DFT results

crystal	symmetry	functional	tuned fraction of short-range exact exchange [%]	WF spread Ω for the orbital used to tune the hybrid [Å²]
TlCuPdSe$_{5}$	P2$_{1}$/m, #11	an optimally tuned hybrid (PBE-based)	20.1	3.39
ScInBr6	R3	an optimally tuned hybrid (PBE-based)	41.4	1.75
K$_{2}$PdBr$_{3}$F	Amm2, #38	an optimally tuned hybrid (PBE-based)	42.1	1.69
VMoO$_{5}$(OH)	P1, #1	an optimally tuned hybrid (PBE-based)	18.5	1.07
BiBeHBO4(OH)	P1	an optimally tuned hybrid (PBE-based)	30.4	0.88
RbIF$_{2}$	C2/m, #12	an optimally tuned hybrid (PBE-based)	55.2	2.83
MgIn$_{2}$Te$_{4}$	I$\bar{4}$2m, #121	an optimally tuned hybrid (PBE-based)	33.2	3.05
Rb2NaTlBr6	Fm-3m	an optimally tuned hybrid (PBE-based)	42.1	1.77